First-principles data

According to DFT-PBE, a sheet of Cr2Si2Te5S has an E_form of -0.23 eV atom⁻¹.
At the RPBE level, the (110) surface of Hf2PtCu (P4/mmm) (7.0 Å film) shows a work function Φ of 3.85 eV.
According to DFT-PBE, the (0 1 0) surface plane of ordered W0.5Mo0.5 (Cmmm) (film 4.5 angstroms in thickness) has an average nearest-neighbor distance of 2.583 Å, a distance between the top and bottom atomic planes of the slab of 2.116 Å and a shortest nearest-neighbor distance of 2.531 Å.
At the DFT-HSE06 level, the (0 1 0) surface plane of marcasite-type osmium diphosphide (film 11.8 angstroms in thickness) shows a CBM depth below vacuum of 4.68 eV.
According to revPBE, the (0 0 1) surface plane of W4GaS8 (F-43m) (film 14.7 angstroms in thickness) has a density of states N(E) averaged over approximately E_F ± 0.2 eV of 0.436 states/eV per atom.
At the DFT-PBE level, the (001) surface of α-cristobalite SiO2 (P43212) (7.0 Å film) shows a theoretical band gap of 3.64 eV. Measurements on bulk SiO2 (amorphous, fused silica) find a band gap of 9.0 eV (298 K).
According to DFT-PBEsol, Mg-site Ga (Ga_Mg) in wurtzite magnesia (P63mc) (1/18 substitution) has a lattice parameter a of 3.296 Å, a length of lattice vector c of 5.089 Å, a mean distance between the dopant and its 4 nearest neighbours of 1.911 Å and a volumetric strain based on volume per atom of 1.179 %.
At the DFT (LDA) level, Si2N2O (Cmc21) shows a theoretical band gap of 5.70 eV.
According to PET-MAD-S 1.6 (machine-learned potential), the (11-20) surface plane of ordered Si0.5Ge0.5 (P-6m2) (11.7 Å film with H-terminated surfaces) has a surface energy referenced to the bulk and molecular H2 of 0.337 J/m^2.
According to DFT-PBE, neutral Fe on the Lu site (Fe_Lu) in LuFeGaO4 (R3m) (28-atom supercell) (remark: doubtful) has a density of states N(E) averaged over approximately E_F ± 0.4 eV of 0.414 states/eV per atom and a near-E_F spin polarization of -98.85 %.
At the PBE0@PBE level, the (0 0 1) surface plane of tin(IV) sulfide (SnS2) (Fd-3m) (film 5.3 angstroms in thickness) shows a theoretical E_g (direct) of 2.845 eV. In experiments on bulk SnS2 (CdI2 type (C6), P-3m1), the smallest direct gap is 2.88 eV (direct transition, optical absorption).
At the MS2 level, Hf4C3N (Pm-3m) (remark: doubtful) shows a HfC–HfN mixing energy (Fm-3m endmembers as reference) of -57.30 meV/atom.
According to SevenNet-0 (machine-learned potential), the (10-10) surface of PtFe (R-3m) (5.5 Å film) has an E_surf of 1.78 J/m^2.
At the revPBE+D3(BJ) level, the (100) surface of beta-Ga2O3 (C2/m) (11.9 Å film) shows an ionisation energy of 7.00 eV.
According to DFT-r2SCAN, a neutral Pb vacancy defect (v_Pb) in ScPb2NbO6 (Amm2) (30-atom simulation cell, with respect to the elemental phases) has an energy of formation of 5.09 eV.
According to DFT-PBEsol, the (11-20) surface of Mg2SSe (P3m1) (4.1 Å film) (remark: doubtful: it includes the strain energy of another functional's geometry) has an E_surf of 0.49 J/m^2.
According to DFT-r2SCAN, Ni3PdGe2Si2 (Pm) has a density of states N(E) averaged over approximately E_F ± 0.4 eV of 0.285 states/eV per atom.
According to r2SCAN+D3(BJ), a sheet of Hf2SnS6 (C2/m) (2 layers) has an ionisation energy of 6.89 eV.
According to DFT-PBE, InPbTe2 (R-3m) has an E_form of -0.32 eV atom⁻¹.
According to vdW-DF-cx, SnPtSSe3 (Pm) has a mean atomic volume of 22.8 Å³/atom.
According to PET-OMat-S (machine-learned potential), CsCl-type YCu has a mean atomic volume of 20.9 Å³/atom.
According to rSCAN, the (0 0 1) surface plane of VCr2O6 (P42/mnm) (film 4.3 angstroms in thickness) (remark: doubtful: it includes the strain energy of another functional's geometry) has an E_surf of 2.23 J/m^2.
According to DFT-r2SCAN, neutral Se on the S site (Se_S) (site 3 of 3) in Pb3S2Se (P-1) (36-atom simulation cell, with respect to the elemental phases) has an energy of formation of 0.03 eV.
According to DFT-PBE, magnesium acetylide (MgC2) (I4/mmm) has a mean atomic volume of 12.5 Å³/atom.
At the DFT-PBE level, the (1 0 0) surface plane of ordered Ga0.6Al0.4As (Imm2) (film 8.1 angstroms in thickness) shows an average nearest-neighbor distance of 2.470 Å, a distance between the top and bottom atomic planes of the slab of 6.635 Å and a shortest nearest-neighbor distance of 2.449 Å.
At the PBE+D3 level, the (100) surface of SnGeO4 (Cmmm) (12.9 Å film) (remark: doubtful: it includes the strain energy of another functional's geometry) shows an E_surf of 1.23 J/m^2.
At the DFT-PBE level, the (110) surface of Heusler VMn2Al (Fm-3m) (8.1 Å film) (remark: doubtful) shows a density of states N(E) averaged over approximately E_F ± 0.2 eV of 0.881 states/eV per atom, a near-E_F spin polarization of -34.62 % and a largest atomic spin magnetic moment of 2.451 μB.
According to DFT-r2SCAN, SnGeSiC (Pmn21) has a mean atomic volume of 16.9 Å³/atom.
At the DFT-PBE level, CuSeS (Pca21) shows an E_form of -0.08 eV atom⁻¹.
According to DFT-r2SCAN, CdHgZnS3 (P3m1) has a theoretical widest band gap in the vicinity of the Fermi level of 0.715 eV and a theoretical occupied-unoccupied gap of 0.715 eV.
At the PBE0@PBE level, the (1 1 0) surface plane of hafnium orthosilicate (HfSiO4) (F-43m) (film 8.7 angstroms in thickness) shows an ionisation energy of 7.56 eV.
At the DFT-PBE level, the (010) surface of BiSb3S2Te4 (Cm) (6.3 Å film) shows an ionisation energy of 4.73 eV.